rhombohedral CoNi$_{3}$Ga (No. 166) was studied in r²SCAN, where its formation energy per atom equals -0.09 eV/atom.

orthorhombic ZrTa$_{2}$C (No. 65) was studied in r²SCAN, where its formation energy per atom equals -0.48 eV/atom.

CsCl-type CaHg (Pm-3m) was studied in r²SCAN, where its formation energy per atom equals -0.60 eV/atom. Measurements on it find a formation enthalpy of -114 kJ/mol (298 K, Knudsen effusion mass spectrometry).

ullmannite-type BiIrS was studied in r²SCAN, where its formation energy per atom equals -0.34 eV/atom.

Within r²SCAN+rVV10, tetragonal Ba$_{2}$ZnGe$_{2}$OS$_{6}$ (No. 113) is found to have a formation energy per atom of -1.48 eV/atom.

Within r²SCAN, trigonal La$_{3}$P$_{2}$Te (No. 164) is found to have a formation energy per atom of -1.90 eV/atom.

Within r²SCAN+rVV10, Sc2(SO4)2(SeO4) (Pc) is found to have a formation energy per atom of -2.08 eV/atom.

rhombohedral AgSnSe$_{2}$ (No. 166) was studied in r²SCAN+rVV10, where its formation energy per atom equals -0.36 eV/atom. When AgSnSe2 (Fm-3m) is measured, the formation enthalpy is -124.9 kJ/mol (298 K).